Ni5 Ti1 (Cmmm), uniaxial [001] strain of -3% | MEAM (force field) (remark: without LO-TO splitting) | highest phonon wavenumber at q = 0 (without LO–TO splitting) 355 1/cm
Ag2Rh5 (I4/mmm), +2% uniaxial strain along [001] | r2SCAN-L | near-Fermi-level density of states (DOS, window half-width ≈ 0.2 eV) 1.184 states/eV per atom
BaZnBO3F (P-6) | r²SCAN | E_f -2.81 eV atom⁻¹
Hg2 Se3 Te1 Zn2 (P3m1) | N12-SX | computed minimum direct band gap 0.546 eV | directionally averaged hole effective mass (harmonic mean) 0.153 m0
Be3 Hg1 Te4 (P4̄3m), (110)-plane biaxial strain: -3% | LDA (remark: without LO-TO splitting) | highest phonon wavenumber at q = 0 (without LO–TO splitting) 519 1/cm
Ba3 O9 Y4 (R3) | SevenNet-l3i5 (machine-learned potential) | E_f -3.17 eV atom⁻¹
C1 Cr2 N1 Ti2 (Imma) | GGA-PBEsol | compression modulus 266 GPa
Pd2Al (C2/m) | PET-OMAD-S (machine-learned potential) | lowest zone-center optical phonon frequency (negative if imaginary) 84.48 1/cm